Simulation summary

WSi2 (I4/mmm), phosphorus trapped by the tungsten vacancy, P next to 7 Si and 1 W
functional: RPBE on rescaled r2SCAN geometries
remark: not checked against measurements
vacancy trapping energy of interstitial phosphorus neglecting zero-point energy (positive when trapping is favorable): 4.36 eV
trapping energy of interstitial phosphorus at the vacancy (positive if trapping is favourable, including r2SCAN zero-point energy): 4.38 eV

Ni2Si (Pnma), phosphorus trapped by the nickel vacancy, the lowest of the inequivalent Ni sites, P next to 8 Ni, one Si atom moved from its own site to a site of Ni
functional: RPBE on rescaled r2SCAN geometries
remark: not checked against measurements; the lowest interstitial has a host atom off its site, which may take a high barrier to reach; in the undisturbed crystal it would dissolve less, bind to vacancies more strongly and perhaps move faster; includes the vacancy's move to another kind of site
vacancy trapping energy of interstitial phosphorus neglecting zero-point energy (positive when trapping is favorable): 2.19 eV
trapping energy of interstitial phosphorus at the vacancy (positive if trapping is favourable, including r2SCAN zero-point energy): 2.20 eV